crystal	case	method	remark	size of the quadrupole coupling C_Q of ¹¹⁵In (mean over the 4 sites where it's bonded to 5 O) [MHz]
a-InGaZnO$_4$ obtained at a quenching rate of 3 K ps⁻¹	metal with a share of the trapped electrons at an O vacancy holding one H (charge -1; with two electrons trapped on metals)	r2SCAN meta-GGA	such values missed their lab check, which had only other elements; a learned potential made the glass; some sites may ionize in a larger cell; some sites include a lasting rearrangement of the glass; most sites are probably less stable than at charge +1	189